Task: estimate the r2SCAN+SOC result for Ta substituting for Ca in Ca3AlO (space group Pm-3m) (1 in 24) (remark: doubtful).
Answer: ΔE_sub 2.44 eV

Task: estimate the DFT-PBEsol result for a Ga atom occupying a Pt lattice site in A15 Mo3Pt (1 of 8 replaced).
Answer: ΔE_sub -0.28 eV